We ran LAK on r²SCAN geometries on an In atom (bonded to 5 O; to 6 O without the defect; 1.96 Å from the defect) at an O vacancy holding one H (charge -1; as H on metal; the missing O was bonded to 3 In; nearest metals In at 1.9 Å, In at 1.9 Å, In at 2.0 Å, Zn at 2.9 Å and Ga at 3.5 Å) in a-InGaZnO4 (cooling rate 3 K/ps) (remark: such values missed their lab check, which had only other elements; a learned potential made the glass; metals trap two of the electrons, and in HSE06 such forms are almost never as stable as charge +1; includes a lasting rearrangement of the glass) and found that its quadrupole coupling C_Q of ¹¹⁵In is -136 MHz.